* amorphous InGaZnO4 of low density (5.53 g/cm³), O atom (bonded to 1 In, 2 Ga and 1 Zn; 3.11 Å from the defect) at interstitial H (charge -1; as H on metal; nearest metals Zn at 1.7 Å, Zn at 1.9 Å, Zn at 2.1 Å, Ga at 2.7 Å and Zn at 2.7 Å): r2SCAN (remark: such values missed their lab check; a learned potential made the glass; usually not the lowest form at this charge) quadrupole coupling C_Q of ¹⁷O -1.95 MHz, field-gradient asymmetry η 0.05